Computed values

According to r2SCAN+rVV10, a surface Cu atom (bonded to 7 Cu, and to N of the adsorbate; 0.1 Å above the adsorbate-free surface's top heavy atom; one of 3 alike) beside the adsorbed product of the step N2H4 → NHNH2* + H* (N2H4 dissociates at a bond to H) on bare Cu(110) (coverage 0.93 per nm²) (remark: the product may have lower forms) has a lower end of the Cu–Cu bond-length range of 2.46 angstrom, an upper end of the Cu–Cu bond-length range of 2.60 angstrom and a Cu–N bond length to the adsorbate of 2.16 angstrom.